Simulation summary

HSE06 hybrid DFT run on CdAl2SiO6 (R3, no. 146) finished: theoretical electronic band gap = 5.4 eV
HSE06 hybrid DFT run on LiSc4Ir2 (R-3m, no. 166) finished: theoretical electronic band gap = 0.0 eV
PBE0 run on ScAgCu2F8 (I-4, no. 82), biaxially strained by +3.6% in the (001) plane, cell otherwise fixed finished: theoretical electronic band gap = 4.0 eV
HSE06 hybrid DFT run on Ruddlesden-Popper dibarium stannate (I4/mmm, no. 139), +2% [110] uniaxial strain finished: theoretical electronic band gap = 4.4 eV
rev-vdW-DF2 run on Ca5Se2I6 (C2/m, no. 12) finished: theoretical electronic band gap = 2.6 eV
HSE06+D3 run on C7H5As (Pc, no. 7) finished: theoretical electronic band gap = 3.2 eV
r2SCAN meta-GGA run on CuHg2AlSe4 (I-42m, no. 121) finished: theoretical electronic band gap = 0.2 eV
PBEsol+DMFT run on PtV2S6 (C2/m, no. 12) finished: theoretical electronic band gap = 0.0 eV
SCAN+rVV10 run on NpFe2Si2 (I4/mmm, no. 139), ε_biax = +3% in the (001) plane (remark: doubtful) finished: theoretical electronic band gap = 0.0 eV
TM run on Mg2ZrCu (Cmcm, no. 63) finished: theoretical electronic band gap = 0.0 eV
HSE06 hybrid DFT run on Ge2Sb2Se5 (Cm, no. 8), +1.5% [100] uniaxial strain (remark: doubtful: the cells may differ in a second way, such as a distortion that only some of them made, so their differences needn't come from the stated change) finished: theoretical electronic band gap = 0.4 eV
evGW0@r2SCAN run on SbGa3Se4Te2 (Cm, no. 8), +1.6% [100] uniaxial strain finished: theoretical electronic band gap = 1.5 eV
LDA+SOC run on Co4NiCu3 (R-3m, no. 166), P = 7.5 GPa finished: theoretical electronic band gap = 0.0 eV
HSE06 hybrid DFT run on V2MoAl (P42/mmc), -1.5% uniaxial strain along [110] finished: theoretical electronic band gap = 0.0 eV
HSE06 hybrid DFT run on VWO4 (Pmc21, no. 26), with the lattice vectors of TiVO4 finished: theoretical electronic band gap = 0.0 eV
HLE17 run on Pb5Se7 (C2/m, no. 12) finished: theoretical electronic band gap = 0.0 eV
LDA+U run on KRbU2O6 (Fm-3m, no. 225) finished: theoretical electronic band gap = 2.9 eV
LAK run on Hf4WCN4 (I4mm, no. 107) finished: theoretical electronic band gap = 0.0 eV
PBEsol+DMFT run on WMoIr2Co4 (Amm2, no. 38), ε_biax = -1% in the (001) plane finished: theoretical electronic band gap = 0.0 eV
sX-LDA run on HRhS2 (Pmn21, no. 31) (remark: doubtful: the k-points may have missed a band edge, or a crossing of bands) finished: theoretical electronic band gap = 1.4 eV
r2SCAN meta-GGA run on CuAg6 (R-3m, no. 166), P = 10 GPa finished: theoretical electronic band gap = 0.0 eV
r2SCAN meta-GGA run on Al6C3N2 (R-3m, no. 166), -1% [1-100] uniaxial strain finished: theoretical electronic band gap = 0.0 eV
r2SCAN meta-GGA run on Ta2Sn2S6TeSe (Cm, no. 8) finished: theoretical electronic band gap = 0.0 eV
MVS run on RuIr4Si5 (Cmmm, no. 65), with the lattice vectors of RuCo4Si5 finished: theoretical electronic band gap = 0.0 eV